First-principles data

When an intermediate of the gas-phase reaction Hf(CH3O)3Cp + cyclo[NHSiH2NHSiH2] → Hf(NHSiH2NHSiH2OCH3)(CH3O)2Cp (singlet, with both the old and the new bonds, off the path; second reactant: a molecular model of a silazane ring of two Si; surface modeled: silicon nitride) is calculated with ωB97X-D3(BJ), the Hf-O distance (bond that the reaction breaks) is 2.25 Å, the Hf-O Mayer bond order (bond that the reaction breaks) is 0.34, the Si-N distance (bond that the reaction breaks) is 2.10 Å, the Si-N Mayer bond order (bond that the reaction breaks) is 0.55, the Hf-N distance (bond that the reaction forms) is 2.21 Å and the Hf-N Mayer bond order (bond that the reaction forms) is 0.62.
When Zn adatom on free-standing monolayer 2H-WS2 is calculated with HSE (remark: not checked against measurements), the binding energy of the free neutral atom to the sheet (positive if bound) is 0.03 eV.